Simulation summary

We ran r²SCAN on a neutral Y-on-Bi antisite in Y5Bi4Te in I4/m, tetragonal (supercell size: 30 atoms) and found that its density of states within about 0.4 eV of the Fermi energy is 0.447 states/eV per atom. We ran HSE on LaRuIn5 in P4/mmm and found that its density of states within about 0.4 eV of the Fermi energy is 0.343 states/eV per atom. When neutral H at an interstitial site in LaY4Se5 in R-3m, rhombohedral (supercell size: 30 atoms) is calculated with GGA-PBEsol, the density of states within about 0.4 eV of the Fermi energy is 0.464 states/eV per atom. When La2Cu2O5 in P42/m is calculated with HSE, the density of states within about 0.4 eV of the Fermi energy is 0.261 states/eV per atom. When Mg4Rh2PtAu in R-3m, rhombohedral is calculated with vdW-DF-cx, the density of states within about 0.4 eV of the Fermi energy is 0.274 states/eV per atom. When ZrCuGeAs in P4/nmm, tetragonal is calculated with r²SCAN+rVV10, the density of states within about 0.4 eV of the Fermi energy is 0.155 states/eV per atom. We ran optB88-vdW on La2IrSn8 in Cmmm, orthorhombic and found that its density of states within about 0.4 eV of the Fermi energy is 0.450 states/eV per atom. We ran r²SCAN on Mo-site Mn (next to 8 Ta) in Ta5Mo4 in P-3m1, trigonal (site fraction 1/16) and found that its density of states within about 0.4 eV of the Fermi energy is 0.755 states/eV per atom.